Computed values

Q: What does PBEsol give for the (10-10) surface of hexagonal FeGe [P6/mmm] (15.6 Å film)?
A: The density of states within about 0.2 eV of the Fermi energy is 0.841 states/eV per atom, the spin polarization near EF is -37.12 % and the largest local spin magnetic moment μ_spin is 1.704 Bohr magnetons.

Task: estimate the PW91 result for In2TeSe [P4/mmm].
Answer: density of states within about 0.2 eV of the Fermi energy 0.451 states/eV per atom and average vF 8.257 10⁵ m/s

Q: What does PBEsol give for the (11-20) surface of FeCoSi4 [R-3m] (5.6 Å film) (remark: doubtful)?
A: The density of states within about 0.2 eV of the Fermi energy is 0.546 states/eV per atom.

Task: estimate the LDA result for TiMo2 [P21/m].
Answer: density of states within about 0.2 eV of the Fermi energy 0.892 states/eV per atom

Task: estimate the LDA (VWN) result for a sheet of Ge2Si [I4/mmm] (3 layers) (remark: doubtful).
Answer: density of states within about 0.2 eV of the Fermi energy 0.395 states/eV per atom

Q: What does PBE give for the (110) surface of fcc indium (10.1 Å film) (remark: doubtful)?
A: The density of states within about 0.2 eV of the Fermi energy is 0.522 states/eV per atom.

Task: estimate the PBE result for NiIn2 [I4/mcm] (remark: doubtful).
Answer: density of states within about 0.2 eV of the Fermi energy 0.435 states/eV per atom

Task: estimate the optB88-vdW result for the (11-20) surface of GaBSb2 [P3m1] (6.0 Å film) (remark: doubtful).
Answer: density of states within about 0.2 eV of the Fermi energy 0.205 states/eV per atom

Task: estimate the WC result for the (111) surface of L12 Pt3Mn [Pm-3m] (6.8 Å film).
Answer: density of states within about 0.2 eV of the Fermi energy 1.106 states/eV per atom, spin polarization near EF -3.18 % and largest local spin magnetic moment μ_spin 4.056 Bohr magnetons

Q: What does PBE give for the (110) surface of MnCoAl2 [P4/mmm] (7.9 Å film)?
A: The density of states within about 0.2 eV of the Fermi energy is 0.787 states/eV per atom, the spin polarization near EF is -8.46 % and the largest local spin magnetic moment μ_spin is 3.118 Bohr magnetons.

Task: estimate the PBE result for the (100) surface of PtPdSi2 [Pmn21] (7.1 Å film).
Answer: density of states within about 0.2 eV of the Fermi energy 0.384 states/eV per atom

Q: What does PBE give for ordered Ta0.5Nb0.5P [P-6m2]?
A: The density of states within about 0.2 eV of the Fermi energy is 0.169 states/eV per atom and the average vF is 3.715 10⁵ m/s.